Calculated properties

Ba3BN3 (P4/mmm)
functional: HSE06 hybrid DFT
computed electronic band gap: 1.3 eV

AgTi2VSe6 (P312)
functional: r2SCAN+rVV10
crystal density: 5.58 g/cm3
energy above the convex hull of competing phases: 26 meV per atom
cohesive energy E_c: 4.44 eV atom⁻¹
density of states at the Fermi level: 0.33 per eV per atom

Rb3Ta3O6(BO3)2 (P-62m)
functional: DFT (PBE)
atomic volume: 14 Å³ per atom

ordered Ba0.5Sr0.5ThO3 (R32)
functional: r2SCAN meta-GGA
atomic volume: 18 Å³ per atom